First-principles data

Hf₂Sn₃S₉Se (space group Cm), two-dimensional (2D) nanosheet, thickness 1 layer
functional: HSE06+D3(BJ)
electron affinity: 5.07 eV

Pb₂Cd₂S₃Te(010) surface (space group Cm), slab thickness = 6.1 Å
functional: HSE06
electron affinity: 3.25 eV